Calculated properties

At the optB86b-vdW level, MgAuZn2 (No. 139) shows a volume of 16 Å³ per atom.
At the DFT-PBEsol level, TaVTi4Ga2 (No. 139) ((001) biaxial strain, ε = +1%) shows a volume of 15 Å³ per atom.